Calculated properties

HSE06 (relaxed in HSE06) gives F_i in amorphous InGaZnO4 (averaged over sites, Fermi level at E_C, chemical potential from ½F2) (remark: a learned potential made the glass; not checked against measurements) an E_form, charge state -1 of -3.16 eV.